sodium bromite (P21/c) by r2SCAN with spin–orbit coupling → r2SCAN gap with the coupling 2.46 eV
Fe5Co3 (P4/mmm) by DFT (r2SCAN) → formation energy -0.18 eV/atom
TlCaO2Br (P21/m) by r2SCAN shifted to the HSE06 gap → refractive index at 589 nm (along b) 1.90, refractive index at 589 nm (at 16° from a) 1.98, refractive index at 589 nm (at 17° from c) 2.09
YCo3Sn2 (P6/mmm) by DFT (r2SCAN) → field gradient Vzz (Sn) -14.2 ×10²¹ V/m², field gradient's asymmetry (Sn) 0.00